Computed values

Calculations on Mn₃Fe₃Cu₂ (Pmmm, orthorhombic) with r2SCAN yield a density of 7.59 g/cm³, an energy above competing phases of 176 meV/atom, a cohesive energy of 3.82 eV/atom and a states at Fermi level of 0.71 per eV per atom.
With r2SCAN, we obtain for Sc₂PtSi₃ (P2₁/m, monoclinic) a density of 6.31 g/cm³, an energy above competing phases of 73 meV/atom, a cohesive energy of 5.48 eV/atom and a states at Fermi level of 0.35 per eV per atom.
With r2SCAN, we obtain for Sr₄Sn₃O₁₀ (I4/mmm, tetragonal) a density of 6.06 g/cm³, an energy above competing phases of 20 meV/atom and a cohesive energy of 5.20 eV/atom.
Calculations on MgZnS₂ (Pna2₁, orthorhombic) with r2SCAN yield a density of 3.02 g/cm³, an energy above competing phases of 23 meV/atom and a cohesive energy of 3.58 eV/atom.
Calculations on tristrontium aluminate (R3̄, rhombohedral) with r2SCAN yield a density of 4.06 g/cm³, an energy above competing phases of 29 meV/atom and a cohesive energy of 5.87 eV/atom.
With r2SCAN+rVV10, we obtain for Ag₂HgGeTe₂S₂ (C2, monoclinic) a density of 6.34 g/cm³, an energy above competing phases of 47 meV/atom and a cohesive energy of 2.96 eV/atom.
Calculations on Ca₁₂V₇MoO₃₂ (P1, triclinic) with r2SCAN yield a density of 3.62 g/cm³, an energy above competing phases of 14 meV/atom and a cohesive energy of 6.00 eV/atom.
Calculations on Ti₂Ga₅ (P4/mbm, tetragonal) with r2SCAN yield a density of 6.41 g/cm³, an energy above competing phases of 22 meV/atom, a cohesive energy of 3.78 eV/atom and a states at Fermi level of 0.43 per eV per atom.
With r2SCAN, we obtain for Y₁₁Mg₉Co₄ (Cmmm, orthorhombic) a density of 3.99 g/cm³, an energy above competing phases of 19 meV/atom, a cohesive energy of 3.42 eV/atom and a states at Fermi level of 0.74 per eV per atom.
With r2SCAN+rVV10, we obtain for CaMg2As2 (P-3m1) a density of 3.43 g/cm³, an energy above competing phases of -112 meV/atom and a cohesive energy of 3.53 eV/atom. Measurements on it find a density of 3.4 g/cm³ (Al2CaSi2 type, X-ray density).
Calculations on Y₁₆ZrRu₁₅O₄₈ (P1̄, triclinic) with r2SCAN yield a density of 6.83 g/cm³, an energy above competing phases of 91 meV/atom, a cohesive energy of 6.30 eV/atom and a states at Fermi level of 0.20 per eV per atom.
With r2SCAN, we obtain for SmZrF₇ (P2₁, monoclinic) a density of 4.27 g/cm³ and an energy above competing phases of 27 meV/atom.